Computed values

crystal	space group	case	functional	remark	result
intermetallic RhPt5	Cmmm, No. 65	+1.5% biaxial strain in the (010) plane	DFT-HSE06	without LO-TO splitting	highest optical phonon frequency at Γ 196 cm^-1
ZrTi2AgN (zirconium titanium silver nitride)	P4/mmm, No. 123	-	PET-OMAD-S (machine-learned potential)	-	mean atomic volume 14.9 Å^3/atom
intermetallic LaYOs4	F-43m, No. 216	-	SevenNet-0 (machine-learned potential)	-	G_VRH 12.22 GPa; polycrystalline Young's modulus (Hill) 35.88 GPa; c11 195.2 GPa; c12 183.2 GPa; c44 19.62 GPa; ν_H 0.468
Nb4Rh4BiSb3 (niobium rhodium bismuth antimonide)	P-43m, No. 215	-	DFT-HSE06	-	mean atomic volume 19.8 Å^3/atom
Al2NP	R3m, No. 160	-3.6% biaxial strain in the (0001) plane	HSE06+D3(BJ)	-	calculated VBM–CBM gap 0.00 eV
Cu7Si (copper silicide)	Fm-3m, No. 225	-0.5% uniaxial strain along [110]	PET-OMAD-S (machine-learned potential)	without LO-TO splitting	highest optical phonon frequency at Γ 280 cm^-1
RbSnInBr4Cl2	C2	-0.8% biaxial strain in the (001) plane	DFT-PBEsol	-	strain energy E_s 0.331 meV atom⁻¹; half-trace of the in-plane stress tensor (compression negative) -0.182 GPa
intermetallic ZrIn3	I4/mmm, No. 139	+1.2% biaxial strain in the (001) plane	DFT (LDA)	without LO-TO splitting	highest optical phonon frequency at Γ 180 cm^-1
intermetallic FeMo2Mn	F-43m, No. 216	-	MACE-MPA-0 (machine-learned potential)	-	incompressibility 195 GPa
Sr2CN2F2	P-3m1	-	DFT-HSE06	-	calculated minimum direct band gap 5.022 eV
InGaTe2S	Cm	-	BEEF-vdW	-	mean atomic volume 31.6 Å^3/atom
intermetallic Cr2MoFe	Fm-3m, No. 225	on the lattice of V2MoFe	r²SCAN-L	-	net magnetization 0.58 μB per atom
SrMgAlNbO6	F-43m	-	DFT-HSE06	-	median of the energy distribution of optical transitions 10.42 eV
CsHTe	P21/m	-	r²SCAN+D3(BJ)-ATM	-	hole effective mass m_h* harmonically averaged over directions 0.791 m0
vacancy-ordered double perovskite cesium hexabromostannate	-	-	DFT-HSE06	-	calculated VBM–CBM gap 2.73 eV
Sr2Ga2Al2TeS7	Cm, No. 8	-1.2% uniaxial strain along [100]	DFT-PBEsol	without LO-TO splitting	highest optical phonon frequency at Γ 458 cm^-1
Sc2Te2S	R-3m, No. 166	-	vdW-DF-C09	-	mean atomic volume 24.3 Å^3/atom
Hf2Mn3Ga	R-3m	+1% biaxial strain in the (0001) plane	DFT-HSE06	-	mean atomic volume 14.6 Å^3/atom
intermetallic CuGaZn	P4/nmm, No. 129	-	optB86b-vdW	-	mean atomic volume 15.9 Å^3/atom
Au3AsSe4	P-43m	-	TASK	-	calculated VBM–CBM gap 0.00 eV
RbF2 (rubidium fluoride)	I4/mmm, No. 139	-	DFT-HSE06	without LO-TO splitting	highest optical phonon frequency at Γ 429 cm^-1
CsCl-type TiRe	-	-	DFT (LDA)	-	D(E) averaged from about 0.2 eV below to about 0.2 eV above E_F 0.747 states/eV per atom; avg. Fermi velocity v_F 6.305 10⁵ m/s; unscreened plasma energy averaged over polarisation directions 7.820 eV; ⟨ρλ⟩ (orientational average) 6.303 10⁻¹⁶ Ω m²
Mn2InGa	P4/mmm	-	PBEsol+SOC	-	D(E) averaged from about 0.2 eV below to about 0.2 eV above E_F 0.455 states/eV per atom; maximum site-projected spin moment 2.520 μB; largest magnitude of the atomic orbital moment μ_L 0.020 μB
intermetallic Nb2Ni	I4/mcm, No. 140	-	MACE-MPA-0 (machine-learned potential)	-	mean atomic volume 16.0 Å^3/atom